{"compound": "LaCmS3", "space_group": "Pnma, no. 62", "method": "r2SCAN", "maximum integrated spin magnetization within an atomic sphere [μB]": 6.70, "relative energy of the lowest-lying non-altermagnetic spin structure (lowest altermagnet taken as zero) [meV per magnetic atom]": -7.2}
{"compound": "Bi2CuF11", "space_group": "P-1, no. 2", "method": "r²SCAN+U", "maximum integrated spin magnetization within an atomic sphere [μB]": 0.78}
{"compound": "NiRh4IrGa2", "space_group": "P4/mmm, no. 123", "method": "r2SCAN", "maximum integrated spin magnetization within an atomic sphere [μB]": 0.81}
{"compound": "MgNiCo5O12", "space_group": "P1, no. 1", "method": "r²SCAN+U+rVV10", "maximum integrated spin magnetization within an atomic sphere [μB]": 1.03}
{"compound": "K2CuF5", "space_group": "P4/mmm, no. 123", "method": "r2SCAN", "maximum integrated spin magnetization within an atomic sphere [μB]": 1.14}
{"compound": "V6ZnAl", "space_group": "Amm2, no. 38", "method": "r2SCAN", "maximum integrated spin magnetization within an atomic sphere [μB]": 1.59, "relative energy of the lowest-lying non-altermagnetic spin structure (lowest altermagnet taken as zero) [meV per magnetic atom]": -85}
{"compound": "RbUBr6 (rubidium hexabromouranate(V))", "space_group": "R-3, no. 148", "method": "r²SCAN+rVV10", "maximum integrated spin magnetization within an atomic sphere [μB]": 1.20}
{"compound": "ScZrIn2", "space_group": "Pmmm, no. 47", "method": "r2SCAN", "maximum integrated spin magnetization within an atomic sphere [μB]": 0.44}
{"compound": "V15Cr", "space_group": "Cmmm", "method": "r2SCAN", "maximum integrated spin magnetization within an atomic sphere [μB]": 1.06}
{"compound": "SrCr(AsO4)2", "space_group": "C2/m", "method": "r²SCAN+U", "maximum integrated spin magnetization within an atomic sphere [μB]": 1.73}
{"compound": "Fe2CuAl2", "space_group": "R-3m", "method": "r2SCAN", "maximum integrated spin magnetization within an atomic sphere [μB]": 2.48}
{"compound": "K3FeAs2O6", "space_group": "P-3m1, no. 164", "method": "r²SCAN+U", "maximum integrated spin magnetization within an atomic sphere [μB]": 4.04}
{"compound": "Sc3CoBi", "space_group": "P2_1/m, no. 11", "method": "r2SCAN", "maximum integrated spin magnetization within an atomic sphere [μB]": 0.31}
{"compound": "Ca2TiVO6", "space_group": "C2/m", "method": "r²SCAN+U", "maximum integrated spin magnetization within an atomic sphere [μB]": 0.76}
{"compound": "Mg2VCl6", "space_group": "C2/m, no. 12", "method": "r²SCAN+U+rVV10", "maximum integrated spin magnetization within an atomic sphere [μB]": 2.49}
{"compound": "Ni9GaSn2", "space_group": "P4/mmm, no. 123", "method": "r2SCAN", "maximum integrated spin magnetization within an atomic sphere [μB]": 0.50}